Simulation summary

GeSiCSn in R3m | WC | density of states within about 0.4 eV of the Fermi energy 0.058 states/eV per atom
Be5Zr in P6/mmm, neutral vacancy on the beryllium sublattice (V_Be) (8-fold site), 54-atom host supercell | r²SCAN | density of states within about 0.4 eV of the Fermi energy 0.266 states/eV per atom
SnPtSSe3 in P3m1, neutral Sn-on-S antisite, 24-atom cell | PBE+D3(BJ) | density of states within about 0.4 eV of the Fermi energy 0.278 states/eV per atom
TiRu2IrO8 in Cmm2 | LAK | density of states within about 0.4 eV of the Fermi energy 0.479 states/eV per atom
Hf3Se7TaTe in P3m1, neutral vacancy on the selenium sublattice (V_Se) (site 2 of 7), 36-atom host supercell | r²SCAN | density of states within about 0.4 eV of the Fermi energy 0.255 states/eV per atom
rock-salt NTi in Fm-3m, carbon dopant on a nitrogen site (C_N), 1/16 substitution | PBE+U | density of states within about 0.4 eV of the Fermi energy 0.380 states/eV per atom
CuO in P42/mmc | GGA-PBEsol | density of states within about 0.4 eV of the Fermi energy 0.572 states/eV per atom
AlCTaZr in P-3m1, neutral native aluminum interstitial (Al_i), 32-atom host supercell | GGA-PBEsol | density of states within about 0.4 eV of the Fermi energy 0.367 states/eV per atom
CuNi in Pm-3m, germanium dopant on a copper site (Ge_Cu), Ge doping level: 6.25% | GGA-PBEsol | density of states within about 0.4 eV of the Fermi energy 0.816 states/eV per atom
Pt3S2Se4 in P-3m1 | GGA-PBE | density of states within about 0.4 eV of the Fermi energy 0.211 states/eV per atom
AsIn3NSb in P3m1 | r²SCAN | density of states within about 0.4 eV of the Fermi energy 0.150 states/eV per atom
InNTi2 in P63/mmc, zinc dopant on an indium site (Zn_In), Zn doping level: 25% | WC | density of states within about 0.4 eV of the Fermi energy 0.491 states/eV per atom
C2INb3 in P-3m1, tungsten dopant on a niobium site (W_Nb) (3-fold site), W doping level: 16.7% | GGA-PBEsol | density of states within about 0.4 eV of the Fermi energy 0.502 states/eV per atom
KCd13 in Fm-3c, In substituting for Cd (12-fold site), 1 in 26 | GGA-PBEsol (remark: doubtful: the k-mesh, or the interpolation on it, may be too coarse) | density of states within about 0.4 eV of the Fermi energy 0.225 states/eV per atom
C5Nb3W3 in Cm | GGA-PBEsol | density of states within about 0.4 eV of the Fermi energy 0.402 states/eV per atom
rock-salt CTa in Fm-3m | GGA-PBE (remark: doubtful) | density of states within about 0.4 eV of the Fermi energy 0.301 states/eV per atom
IrCoCu2Al4 in Cmm2 | vdW-DF-C09 | density of states within about 0.4 eV of the Fermi energy 0.108 states/eV per atom
AlCuTa in Amm2, neutral copper-on-aluminum antisite defect (Cu_Al) (next to 4 Al, 2 Cu and 6 Ta), 36-atom host supercell | GGA-PBEsol (remark: doubtful) | density of states within about 0.4 eV of the Fermi energy 0.634 states/eV per atom
O9Re2W in P4/mmm | GGA-PBEsol | density of states within about 0.4 eV of the Fermi energy 0.157 states/eV per atom
O2Ru in I41/amd, antimony dopant on a ruthenium site (Sb_Ru), Sb doping level: 10% | GGA-PBEsol | density of states within about 0.4 eV of the Fermi energy 0.614 states/eV per atom
CuPt-ordered GaInSb2, tin dopant on an indium site (Sn_In), Sn doping level: 14.3% | PBE+D3 | density of states within about 0.4 eV of the Fermi energy 0.124 states/eV per atom
B4NbTi in P6/mmm, neutral vacancy on the niobium sublattice (V_Nb), 24-atom host supercell | GGA-PBEsol | density of states within about 0.4 eV of the Fermi energy 0.175 states/eV per atom
MoS8TaW2 in P-6m2 | vdW-DF2 | density of states within about 0.4 eV of the Fermi energy 0.177 states/eV per atom
PtSe4Sn in P-3m1, aluminum dopant on a tin site (Al_Sn), 1/4 substitution | optB88-vdW | density of states within about 0.4 eV of the Fermi energy 0.206 states/eV per atom
AgMgSb in I-4m2, neutral silver-on-magnesium antisite defect (Ag_Mg), biaxially strained by +1.2% in the (001) plane, cell of 24 atoms | LDA | density of states within about 0.4 eV of the Fermi energy 0.196 states/eV per atom
As2W in C2/m, neutral vacancy on the arsenic sublattice (V_As) (8-fold site), 36-atom host supercell | r²SCAN | density of states within about 0.4 eV of the Fermi energy 0.430 states/eV per atom
Al3Cu2Ni in P2/m, neutral vacancy on the aluminum sublattice (V_Al) (next to 6 Cu and 2 Ni), 24-atom host supercell | r²SCAN | density of states within about 0.4 eV of the Fermi energy 0.244 states/eV per atom
MnNiP in P-62m, arsenic dopant on a phosphorus site (As_P) (next to 6 Mn and 3 Ni), 1/9 substitution | r2SCAN+rVV10 | density of states within about 0.4 eV of the Fermi energy 0.563 states/eV per atom | spin polarisation near the Fermi level -20.61 % | cell spin magnetic moment 25.92 μB | largest local spin magnetic moment μ_spin 2.915 μB
ThSiS in I4/mmm, neutral Si vacancy, 30-atom cell | r2SCAN+SOC | density of states within about 0.4 eV of the Fermi energy 0.240 states/eV per atom
Si2CGe in P3m1, neutral C-on-Si antisite (next to 4 Ge), 32-atom cell | r²SCAN (remark: doubtful) | density of states within about 0.4 eV of the Fermi energy 0.141 states/eV per atom
NbSi6TaW in P2, indium dopant on a silicon site (In_Si) (next to 1 Nb, 9 Si, 1 Ta and 3 W), 1/24 substitution | GGA-PBEsol | density of states within about 0.4 eV of the Fermi energy 0.309 states/eV per atom
FePt2Ni in P4/mmm, Al substituting for Ni, 25% Al | GGA-PBE | density of states within about 0.4 eV of the Fermi energy 0.990 states/eV per atom | spin polarisation near the Fermi level -32.09 % | cell spin magnetic moment 15.53 μB | largest local spin magnetic moment μ_spin 2.970 μB